Within HSE06, Ba₂BiNbO₆ [C2/m] is found to have a formation enthalpy of -2.5 eV/atom. A two-dimensional structure of CrAlSe₃ [P2₁/m] (1 layer) was studied in r²SCAN+rVV10, where its magnetization M equals 0.6 μB per atom.